[HSE06] SrSiO3 (Pm-3m), Ir substituting for Sr, 1 in 8: computed largest spacing between adjacent energy levels near the Fermi level = 2.820 eV, computed electronic gap between occupied and empty levels = 2.820 eV, net spin magnetic moment per cell = 3 Bohr magnetons, maximum spin magnetic moment on a single atom = 2.432 Bohr magnetons